Calculated properties

Mo5Pt3 [Cmmm] was studied in DFT-r2SCAN, where its density equals 14.47 g/cm³, its mean distance to the nearest neighbour equals 2.752 Å, its lattice constant a equals 7.815 Å, its lattice constant b equals 8.035 Å, its lattice constant c equals 3.891 Å and its mean distance from the Mo site to its first shell of neighbours equals 2.783 Å. Within DFT-PBEsol, rhombohedral Pb4CdSe2Te3 [R3m] is found to have a density of 8.203 g/cm³, a mean distance to the nearest neighbour of 3.070 Å, a lattice constant a of 4.401 Å, a lattice constant c of 53.65 Å and a mean distance from the Cd site to its 6 nearest neighbours of 3.016 Å.